Computed values

Formula	Symmetry	System	Functional	Remark	Result
tetragonal (P42/nmc) Hf0.5Zr0.5O2 with Sn on 6.25% of the cation sites	-	clamped to the polar phase's (111) plane at -2% biaxial strain, in its own lowest orientation, one quasi-random Hf15Zr15Sn2O64 cell	r2SCAN+rVV10	this method missed its lab check; the tetragonal cell is distorted, and is tetragonal only on average	relative energy with respect to the ferroelectric Pca2_1 film 21.7 meV per formula unit
wurtzite zinc oxide	No. 186	O vacancy adjacent to Na on the Zn site, net spin 1 μB at charge 0 and 0 μB at charge -1	r2SCAN	one charge is never the lowest (negative U); such values missed their lab check	Franck–Condon relaxation energy in charge state 0 after a vertical transition from charge state -1 0.84 eV; HR factor, q = 0, starting at the q = -1 geometry 56; 1D effective phonon energy ħΩ, charge 0, 0/-1 CCD 12 meV; Franck–Condon relaxation energy in charge state -1 after a vertical transition from charge state 0 0.93 eV; HR factor, q = -1, starting at the q = 0 geometry 39; 1D effective phonon energy ħΩ, charge -1, 0/-1 CCD 20 meV
La on W's site in amorphous W4N	-	mean over sites	r2SCAN	a learned potential made the glass	QTAIM charge of La 0.79 e; Bader volume of La 18.2 Å3; La magnetic moment 0 μ_B; nearest-neighbor distance of La 2.50 Å
baddeleyite (zirconia)	-	C in an interstitial position, net spin 1 μB at charge -3 and 0 μB at charge -4, in a metastable form at charge -3	HISS	one charge is never the lowest (negative U); the same atoms are lower as another defect; such values missed their lab check	classical (Franck-Condon) emission energy for radiative electron capture at charge -3 0.54 eV; vertical defect-to-conduction-band transition energy, initial charge -4 3.36 eV
fourth intermediate in the aqueous cleavage of the Ge-O bond of Ge(OH)F2-OSiH3 (a cluster model of SiGe's oxide) by F⁻	-	3 further explicit waters, etchant at 1 mol/L, associative path; at this point: adduct	B3LYP-D4/C-PCM	-	germanium–oxygen separation along the bond to the leaving group 2.083 Å
gaseous WCl4	-	name: tungsten tetrachloride	binary-encounter-Bethe (BEB) theory on G0W0 levels//ωB97X-D3(BJ)	not checked against measurements	electron-impact total ionization cross section (TICS) at 70 eV 18.6 Å²; electron-impact total ionization cross section (TICS) at 100 eV 17.8 Å²; electron-impact total ionization cross section (TICS) at 200 eV 13.7 Å²; electron-impact total ionization cross section (TICS) at 500 eV 7.90 Å²; electron-impact total ionization cross section (TICS) at 1000 eV 4.74 Å²
monoclinic hafnium oxide	No. 14	F in an interstitial position adjacent to Y on the Hf site, charge -2, atom: Y with 7 O at 2.19 to 2.42 Å and 1 F at 2.43 Å, part of the defect	PBEsol ΔSCF on r2SCAN geometries	such values missed their lab check, which had only other elements	Y 3d binding energy minus that of yttrium substituting for hafnium in charge state -1 0.11 eV
surface reaction SiHCl3* → SiHCl2* + Cl* on CoSi (100), Co/Si-terminated, carrying 1.9 EtCp per nm² beforehand	-	1.56 nm² cell	r2SCAN+rVV10//rev-vdW-DF2	the same calculation in rev-vdW-DF2 missed its lab check on clean surfaces' barriers; DFT didn't follow the whole path; the slab's lower magnetic state isn't used; it binds differently on the clean surface; the clean surface's cell may differ in width	ΔΔE_TS (covered − clean, each vs. gas phase) 0.87 eV
a-Ga-Zn-O (cation ratio Ga:Zn = 1:1)	-	O atom (bonded to 1 Ga and 2 Zn; 3.47 Å from the defect) at an O vacancy (charge 0; the missing O was bonded to 4 Zn; nearest metals Zn at 1.8 Å, Zn at 1.8 Å, Zn at 1.9 Å, Zn at 3.0 Å and Ga at 3.3 Å)	r2SCAN	such values missed their lab check; a learned potential made the glass	C_Q (e²qQ/h) of ¹⁷O 3.80 MHz; asymmetry parameter η of the electric field gradient tensor 0.76
bixbyite In2O3	Ia-3	N on O's site next to a vacancy of In, charge 0, spin 1, on the In site with 6 O at a mean 2.19 Å, about C1 symmetry, nucleus: O with 4 In at 2.17 to 2.22 Å, 2.91 Å from the atom with the most spin	r2SCAN on HSE06 geometries	-	Voronoi spin population of the atom 0.031 electrons
Si–O bond cleavage by HF in the low-k organosilicate cluster model Si(CH3)(OH)2-OSiH3 in aqueous solution	-	1 further explicit water, etchant at 1 mol/L, associative path	r2SCAN-D4/SMD//B3LYP-D4	this method missed its lab check	reactant-complex free energy at 25 °C, referenced to the free reactants 14.2 kJ mol⁻¹; relative Gibbs free energy of TS1 (Si-F bond forming and 2 H transfers, 25 °C, separated reactants set to zero) 77.7 kJ mol⁻¹; G_rel of the intermediate (adduct, 25 °C, separated reactants as reference) 53.8 kJ mol⁻¹; relative Gibbs energy of TS2 at 25 °C (Si-O cleavage and 2 H transfers, separated reactants set to zero) 68.9 kJ mol⁻¹; ΔG(separated reactants → product complex) at 25 °C 0.7 kJ mol⁻¹
F-terminated α-Al2O3(0001) (15.3 F/nm²)	-	ligand transfer F* + Al(CH3)3 → CH3* + AlF(CH3)2, which hands CH3 to a top Al atom (originally bonded to 3 O and 3 F; already with 2 CH3 in place of as many F), 1.37 nm² cell	HSE06-D3(BJ)//r2SCAN+rVV10	not checked against measurements	binding energy of the reactant on the surface before reaction (negative if bound) -0.57 eV
bare Ag(111)	-	ordered monolayer of the carboxylic acid C7H5F9O2 (R-COOH → RCOO* + ½ H2, R = 1H,1H,2H,2H-perfluorohexyl), 2.32 molecules per nm², 1 per cell	rev-vdW-DF2	-	number of gauche defects in the tails 0 per cell; average number of bonds to the surface 3 per molecule; bond length ⟨r(O_mol–Ag_surf)⟩ 2.38 Å
4H-silicon carbide	No. 186	P on the Si site adjacent to Be on the Si site, 4H polytype, charge 0, spin 1/2, on the hexagonal site of Si and the quasi-cubic site of Si, about C1 symmetry, nucleus: Si with 4 C at 1.86 to 1.90 Å, 1.86 Å from the atom with the most spin, the 2nd highest in isotropic coupling's size of 3 such	r2SCAN on HSE06 geometries	the isotropic part lacks core polarization	²⁹Si isotropic hyperfine coupling constant 24.7 MHz; ²⁹Si anisotropic HFCC A_aniso (A∥ = A_iso + 2A_aniso) 0.79 MHz
Bi3SbTe6	R-3m	I on Te's site, an ordered alloy, on the 3a site with 6 Bi neighbours at a mean 3.26 Å	r2SCAN+rVV10	-	QTAIM charge of the I atom with the defect in the +1 charge state -0.51 e
Si–H bond of Si(GeH3)3–H, a SiGe cluster model, cleaved by HF with H3O⁺ in water	-	3 further explicit waters, etchant at 1 mol/L, its parts already together, direct path with no adduct	r2SCAN-D4/SMD//B3LYP-D4	this method missed its lab check; the change with temperature is unreliable	log₁₀(k_TST/s⁻¹) per bond (80 °C, [preassociated etchant] = 1 M) -3.3